Calculated properties

HSE predicts that a Ga dangling bond (backed by three N) with added H near the interface of Al2O3 on Al0.25Ga0.75N(0001) (Ga-face Al₀.₂₅Ga₀.₇₅N(0001)/Al₂O₃, interface no. 1, 0.8 Å on the Al₀.₂₅Ga₀.₇₅N side) (remark: one site in one model; a lower structure may be missing; the passivant doesn't stay bonded at the defect; the defect moves or rebonds away from this site; not checked against measurements) has a binding energy (positive if bound) relative to interstitial H 5.0 Å into the Al0.25Ga0.75N (Fermi level at the VBM of Al0.25Ga0.75N) of 0.21 eV.